Simulation summary

Na4ScIn3S8 (R-3m) was studied in r2SCAN shifted to the HSE06 gap, where its refractive index at 589 nm (across c) equals 2.54 and its refractive index at 589 nm (along c) equals 2.36.

CuO₂Rb₅Te (P4/mmm) was studied in r2SCAN+rVV10 shifted to the HSE06 gap, where its refractive index at 589 nm (across c) equals 1.86 and its refractive index at 589 nm (along c) equals 1.92.

Within r2SCAN+rVV10 shifted to the HSE06 gap, K₃Se₆U₂Y (C2/m) is found to have a refractive index at 589 nm (at 19° from b) of 2.10, a refractive index at 589 nm (at 23° from a) of 2.30 and a refractive index at 589 nm (at 6° from c) of 2.23.

Within r2SCAN shifted to the HSE06 gap, Cl₂Cu₂O₄Sr₃ (I4/mmm) is found to have a refractive index at 589 nm (across c) of 2.45 and a refractive index at 589 nm (along c) of 1.87.

Within r2SCAN+rVV10 shifted to the HSE06 gap, CsMgSe₃Y (Cmcm) is found to have a refractive index at 589 nm (along a) of 2.34, a refractive index at 589 nm (along b) of 2.23 and a refractive index at 589 nm (along c) of 2.32.

gamma-germanium monoselenide (P6₃mc) was studied in r2SCAN+rVV10 shifted to the HSE06 gap, where its refractive index at 589 nm (across c) equals 4.27 and its refractive index at 589 nm (along c) equals 4.42. Experimentally, GeSe (Pnma) has a refractive index of 4.25 (at 589 nm).

CsFeO₅Rb₅Zn (Cm) was studied in r2SCAN+U shifted to the HSE06 gap, where its refractive index at 589 nm (at 21° from c) equals 1.85, its refractive index at 589 nm (along b) equals 1.87 and its refractive index at 589 nm (at 24° from a) equals 1.90.

Cr₂HoO₈Y (F222) was studied in r2SCAN+U shifted to the HSE06 gap, where its refractive index at 589 nm (along a) equals 2.61, its refractive index at 589 nm (along b) equals 2.48 and its refractive index at 589 nm (along c) equals 2.48.